Calculated properties

* clean c-TaN(100), distorted, reaction MoO2Cl2 → MoO2Cl* + Cl* at a full inhibitor layer of pyridine (bound by pyridine → C5H4N* + ½ H2; 5.2 per nm²), surface cell area 1.54 nm²: r2SCAN+rVV10 (remark: the ideal slab's distortion is peculiar to this cell; the reference layer relaxed to a lower form) Bader atomic charge of the Ta atom taking part in the reaction, at the transition state 2.12 e, Bader atomic charge of the Mo atom taking part in the reaction, at the transition state 2.18 e, Bader atomic charge of the Cl atom taking part in the reaction, at the transition state -0.66 e